Computed values

| Compound | Symmetry | Case | Theory | Remark | Result |
|---|---|---|---|---|---|
| hydrogenated amorphous silicon, with 10% H (modelled as H12Si108) | - | reaction Si-H + H2S → Si-SH + H2 of one molecule with one Si-H bond, at one 1.5 Å bond picked for a low transition state, with the attacked Si bonded to 1 H and 3 Si, and the leaving H to 1 Si | r²SCAN+rVV10 | barely checked against measurements; a learned potential made the glass; some cells of the glass have a lower form; probably about 0.2 eV too low, to judge by coupled cluster on molecules; the highest of 3 saddles; a higher saddle may lie on the way; the gap nearly closes, so one determinant may be unreliable | transition-state energy (relative to the free gas and the empty glass) 0.81 eV |
| Si(100)-(2×1) surface with every surface dimer terminated by one Cl per atom | - | etch step (*Si)2(*SiCl)SnCl + Cl(g) → Sn-Cl-Si, with the radical bridging the two atoms whose bond has parted (Cl• breaking the Sn-Si back bond, from the Sn side; Sn in place of the reacting Si atom), surface area of 1.18 nm² per cell | rev-vdW-DF2//r²SCAN+rVV10 | not checked against measurements; other bonds change too; without the halogen atom's spin-orbit coupling | reaction energy (from the separated reactants to the product) -1.42 eV |
| α-Al2O3 | R-3c | Ge on Al's site next to Zr on Al's site, charge -2, atom: Zr with 6 O at 2.00 to 2.24 Å, part of the defect | DFT (r2SCAN) | - | Bader charge of Zr (ground state) 2.42 e |
| rutile SnO$_{2}$ | - | complex of F substituting for O and In substituting for Sn (FO–InSn), charge +1, spin 1/2, about Cs symmetry, nucleus: Sn with 6 O at 2.00 to 2.17 Å, 2.17 Å from the atom with the most spin | r²SCAN on HSE06 geometries | - | net spin on the atom (in its Voronoi cell) -0.007 electrons |
| hydroxylated anatase TiO$_{2}$(001) with 4.7×10¹⁴ cm⁻² terminal OH groups | - | reaction O-H* + GaMe3 → O-GaMe2* + CH4 (first ligand exchange), A = 1.28 nm² per surface cell | transition-state theory on rev-vdW-DF2//r²SCAN+rVV10 | r2SCAN+rVV10 missed its lab check on barriers | log10 of the rate constant of crossing the barrier in s⁻¹ (from the adsorbed state, 300 °C) 9.4; log10 of the rate constant of crossing the barrier in s⁻¹ (from the adsorbed state, 400 °C) 9.8 |
| H_i near the Al$_{2}$O$_{3}$/InP(001) interface with In termination | - | 0.7 Å into the amorphous Al2O3 from interface 2, the lower cation-terminated (001) face of InP against Al2O3, bonded to 1 O at charge +1, bonded to 1 In at charge -1, Fermi level at the VBM of InP, against H2 molecules | DFT (r2SCAN) | one site in one model; the H stays a proton, with its electrons on the stack's own atoms; not checked against measurements | formation energy (charge 0) 0.90 eV |
| the reaction CH3I* → CH3* + I* on Al-terminated D023-ZrAl3(110) | - | - | rev-vdW-DF2 | not checked against measurements | reaction energy (each species adsorbed separately) -1.86 eV |
| the reaction Sc(Me-amd)Cp2* → Sc(cyclo[CCHCHCHCH])(Me-amd)(Cp)* + H* on Al/Sc-terminated Al3Sc(111) precovered with 3.4 C2H5 per nm² | - | 2.03 nm² cell, Me-amd: N,N'-dimethylacetamidinate | harmonic transition-state theory on optB88-vdW//rev-vdW-DF2 | the same calculation in rev-vdW-DF2 missed its lab check on clean surfaces' barriers; may be too fast, as any rise to the separated fragments isn't counted | log10 of the forward rate constant in s⁻¹ (200 °C) 0.6; log10 of the forward rate constant in s⁻¹ (300 °C) 3.0; log10 of the forward rate constant in s⁻¹ (400 °C) 4.6; log10 of the reaction probability per collision from the gas (300 °C, if the layer doesn't block it) -7.3 |
| tetragonal PbTiO3 | P4mm | Be on Ti's site | DD-RSH-CAM | - | transition level above valence band (0/-2) 0.89 eV; transition level below conduction band (0/-2) 2.97 eV |
| hydroxylated ($\bar{1}$11) surface of monoclinic HfO$_{2}$ with 2.3 terminal and 2.3 bridging OH groups per nm² | - | O atom (in C8H10O2Ru; bonded to C, and to Hf of the surface) of the adsorbed product of the step Ru(dmbd)(CO)3 → Ru(dmbd)(CO)2* + CO (dmbd = 2,3-dimethylbutadiene), surface concentration Γ = 0.76 nm⁻² | HSE06 ΔSCF on r²SCAN+rVV10 geometries | not checked against measurements; the product may have lower forms | core-level O 1s binding-energy shift (relative to O bonded to C in gaseous Ru(dmbd)(CO)3) -1.22 eV |
| manganese cluster containing 6 atoms, supported on titanium(0001) | - | most stable cluster geometry obtained, surface reaction not included | DFT (PBEsol) | the same calculation in r2SCAN+rVV10 missed its lab check; includes a change of the slab's own moment; the program warned about an electronic state; the slab's magnetism may be an artefact; its magnetic state differs between methods | binding energy per atom against isolated adatoms (positive if bound) 0.32 eV; binding energy per atom against free atoms (positive if bound) 4.01 eV |
| bare Rh(111) | - | F atom (bonded to 3 Rh of the surface) of the adsorbed product of the step WF6 → WF5* + F*, coverage 1.01 per nm² | r²SCAN ΔSCF on r²SCAN+rVV10 geometries | its lab check passed, but had no case like this; the product may have lower forms | core-level F 1s binding energy (from the Fermi level, calibrated to one measured line) 682.61 eV |